Calculations on the O primary knock-on atom (PKA) in Al2O3 (corundum lattice, primary knock-on atom with 4 bonds to Al, 190-atom simulation cell at 0 K, initial velocity along [-0.23 1 -0.77 0.51], 55° off the direction of a bond partner, impact parameter 0.7 Å for the O atom 2.6 Å ahead, one run at a recoil energy of 39.1 eV) with r²SCAN molecular dynamics yield a potential energy increase ΔU with respect to the ideal lattice after 2.59 fs of 2.14 eV, a potential energy increase ΔU with respect to the ideal lattice after 3.63 fs of 4.15 eV, a potential energy increase ΔU with respect to the ideal lattice after 5.78 fs of 9.50 eV, a potential energy increase ΔU with respect to the ideal lattice after 8.7 fs of 14.80 eV, a potential energy increase ΔU with respect to the ideal lattice after 12.72 fs of 15.57 eV and a potential energy increase ΔU with respect to the ideal lattice after 18.25 fs of 19.41 eV.
With RPBE on r²SCAN geometries, we obtain for a recoiling N atom in Si3N4 (β-Si3N4 structure, on a threefold axis, bonded to 3 Si, 182-atom cell at 0 K, kicked along [-0.81 1 -0.19 -0.42], 18° from pointing at a bonded neighbour, on a line that passes 0.6 Å from the Si atom 1.6 Å ahead, one trajectory after a recoil of 32.6 eV) (remark: not checked against measurements) a trajectory's peak potential energy above that of the defect-free crystal of 24.29 eV.
Calculations on the Si primary knock-on atom (PKA) in Si (space group Fd-3m) (E_PKA = 17.2 eV, one run, T = 0 K, 144 atoms, CN = 4 (Si), initial velocity along [1 0.31 -0.38], 56° off the PKA→bonded neighbor vector, impact parameter b = 0.2 Å to Si 4.5 Å ahead) with DFT-r2SCAN (remark: not checked against measurements) yield a trajectory's peak potential energy above that of the defect-free crystal of 15.22 eV.
Calculations on a recoiling N atom in AlN (space group P63mc) (wurtzite structure, bonded to 4 Al, 192-atom cell at 0 K, kicked about 3° off the line of one of its bonds, away from that neighbour, 68° from pointing at a bonded neighbour, 106° from the c axis, on a line that passes 1.4 Å from the N atom 4.1 Å ahead, one trajectory after a recoil of 22.6 eV) with PBEsol on r²SCAN geometries (remark: not checked against measurements) yield a trajectory's peak potential energy above that of the defect-free crystal of 16.35 eV.
Calculations on the Si primary knock-on atom (PKA) in SiC (space group P63mc) (single 67.5 eV recoil event, 4H structure, one of the nonequivalent lattice sites, 4-fold coordinated by C, 192-atom simulation cell, T = 0 K, initial velocity along [-0.2 -0.8 1 0.35] at 54° to a nearest-neighbor direction, aimed 0.7 Å wide of the Si atom 4.3 Å ahead) with r²SCAN molecular dynamics yield a potential energy increase ΔU with respect to the ideal lattice after 36.25 fs of 42.43 eV, a potential energy increase ΔU with respect to the ideal lattice after 55.51 fs of 51.60 eV, a potential energy increase ΔU with respect to the ideal lattice after 82.53 fs of 46.36 eV, a potential energy increase ΔU with respect to the ideal lattice after 123.26 fs of 39.17 eV, a potential energy increase ΔU with respect to the ideal lattice after 184.46 fs of 37.20 eV and a potential energy increase ΔU with respect to the ideal lattice after 276.29 fs of 32.90 eV.
Calculations on the O primary knock-on atom (PKA) in HfO2 (monoclinic baddeleyite, a < b < c, β = 99°, PKA coordinated by 4 Hf, 192-atom supercell at 0 K, recoil direction about 3° from [010] and 48° from the direction to a bonded neighbor, impact parameter 0.4 Å to the O atom 2.7 Å ahead, single trajectory at a PKA energy of 24.8 eV) with PBEsol on r²SCAN geometries (remark: not checked against measurements; may be off, as a trajectory didn't conserve energy well) yield a trajectory's peak potential energy above that of the defect-free crystal of 17.32 eV.
Calculations on the Mg primary knock-on atom (PKA) in MgO (space group Fm-3m) (E_PKA = 81 eV, one run, T = 0 K, 184 atoms, CN = 6 (O), initial velocity along [-1 -0.15 0.14], 12° off the PKA→bonded neighbor vector, impact parameter b = 0.4 Å to O 2.0 Å ahead) with HSE06 on r²SCAN geometries (remark: not checked against measurements) yield a trajectory's peak potential energy above that of the defect-free crystal of 56.82 eV.
Calculations on the Si primary knock-on atom (PKA) in SiGe (space group F-43m) (10.9 eV PKA bonded to 4 Ge, 144-atom supercell, 0 K, recoil along [0.34 0.92 -1], 49° from the direction to a bonded neighbor, impact parameter 1.0 Å relative to the Si atom 3.8 Å ahead, single trajectory) with HSE06 on r²SCAN geometries (remark: not checked against measurements) yield a trajectory's peak potential energy above that of the defect-free crystal of 9.68 eV.
Calculations on a recoiling O atom in SiO2 (α-quartz structure, bonded to 2 Si, 180-atom cell at 0 K, kicked about 3° off the line of one of its bonds, away from that neighbour, 43° from pointing at a bonded neighbour, 109° from the c axis, on a line that passes 1.1 Å from the Si atom 1.2 Å ahead, one trajectory after a recoil of 18.8 eV) with HSE06 on r²SCAN geometries (remark: not checked against measurements) yield a trajectory's peak potential energy above that of the defect-free crystal of 16.29 eV.